Computed values

r2SCAN meta-GGA run on ordered In0.5Ga0.5 (Fd-3m, cubic) finished: N(E) within ~0.2 eV of E_F = 0.441 states/eV per atom
MACE-MPA-0 (machine-learned potential) run on PbZn3Te4 (P-43m) finished: formation energy = -0.34 eV/atom
r2SCAN meta-GGA run on SnLi2K2Te4 (Fmm2, orthorhombic), (001) in-plane biaxial strain of +3.6% finished: lowest optical-branch frequency at the BZ center (negative for an imaginary mode) = 44.46 1/cm, mean high-frequency relative permittivity = 5.481, long-wavelength index of refraction (isotropic average) = 2.341
r2SCAN meta-GGA run on Ga2MnCr3 (P4mm, tetragonal) finished: N(E) within ~0.2 eV of E_F = 0.682 states/eV per atom
DFT (PBEsol) run on Hf4Cr (I4/m) finished: formation energy = 0.09 eV/atom
DFT (PBEsol) run on InGa3AsSb3 (P3m1) (remark: without LO-TO splitting) finished: maximum zone-center phonon frequency (no LO-TO splitting) = 241 1/cm
HISS run on ordered In0.8Ga0.2P0.2As0.8 (Imm2, orthorhombic) finished: computed band gap E_g = 1.04 eV
MACE-MPA-0 (machine-learned potential) run on ordered Ba0.5Ca0.5Te (R3m, rhombohedral) finished: formation energy = -1.68 eV/atom
DFT (PBEsol) run on Al2InPSb2 (P3m1, trigonal) (remark: without LO-TO splitting) finished: maximum zone-center phonon frequency (no LO-TO splitting) = 337 1/cm
DD-r2SCANH run on AlB2N3 (Imm2, orthorhombic), at p = 5 GPa finished: computed minimum direct energy gap = 5.562 eV
HSE03 run on Rh5Mg (P-62m, hexagonal), (0001) in-plane biaxial strain of +2% finished: N(E) within ~0.2 eV of E_F = 0.776 states/eV per atom, elastic strain energy = 13.71 meV atom⁻¹, average in-plane stress (tensile positive) = 7.588 GPa
HSE06 hybrid DFT run on Al2InP2As (Cm, monoclinic), keeping the InAl2P2Sb lattice finished: computed band gap E_g = 2.06 eV
DFT (PBEsol) run on ZrRu2Si2 (I4/mmm), on the lattice of ZrNi2Si2 finished: resistivity ρ at 300 K = 13.8 micro-ohm cm
rVV10 run on AlInSe2Te (Cm, monoclinic), ε_biax = +1.6% in the (001) plane, all other strains zero (remark: without LO-TO splitting) finished: maximum zone-center phonon frequency (no LO-TO splitting) = 288 1/cm
B3LYP run on AlInCaS4 (Cmcm, orthorhombic) finished: computed band gap E_g = 2.92 eV
HISS run on W2NbS4Te2 (Cm, monoclinic), at p = 4.5 GPa finished: computed band gap E_g = 0.00 eV